[r2SCAN+rVV10] C6F5OTl (space group P-1, triclinic): calculated minimum direct band gap with spin-orbit coupling = 2.79 eV
[r2SCAN+rVV10] Cs2RbAu3Sb2 (space group R-3m): calculated minimum direct band gap with spin-orbit coupling = 1.59 eV
[r2SCAN+rVV10] ordered SrTe0.5Se0.25S0.25 (space group P2/m, monoclinic): calculated minimum direct band gap with spin-orbit coupling = 1.80 eV
[r2SCAN+rVV10] Ra3S7Zr2 (space group I4/mmm, tetragonal): calculated minimum direct band gap with spin-orbit coupling = 1.06 eV